According to r2SCAN+U, Gd3FeO6 (space group Cmc2_1) has a MFP above which phonons contribute half of κL at 600 K from the Boltzmann transport equation with r²SCAN+U of 26.1 nm and a four-phonon contribution to the total scattering rate of heat-carrying phonons at 600 K (BTE, r2SCAN+U) of 9.9 %.

According to r2SCAN+U, orthorhombic YCrO3 has a MFP above which phonons contribute half of κL at 600 K from the Boltzmann transport equation with r²SCAN+U of 26.7 nm and a four-phonon contribution to the total scattering rate of heat-carrying phonons at 600 K (BTE, r2SCAN+U) of 10.7 %.

According to r2SCAN+U, GaCrO3 (space group C2/c) has a MFP above which phonons contribute half of κL at 600 K from the Boltzmann transport equation with r²SCAN+U of 78.5 nm and a four-phonon contribution to the total scattering rate of heat-carrying phonons at 600 K (BTE, r2SCAN+U) of 6.1 %.

At the r2SCAN+U level, Ca2CrNbO6 (space group P2_1/c) shows a MFP above which phonons contribute half of κL at 600 K from the Boltzmann transport equation with r²SCAN+U of 21.3 nm and a four-phonon contribution to the total scattering rate of heat-carrying phonons at 600 K (BTE, r2SCAN+U) of 13.0 %.